crystal	space group	system	functional	result
Ga2AlN3 (gallium aluminum nitride)	No. 156	-	r2SCAN	hole mass (harmonic mean over directions) 0.630 m_e
SnSi3Ge4	P-43m	-2% biaxial strain in the (001) plane	PBEsol	volume 22.3 Å³ per atom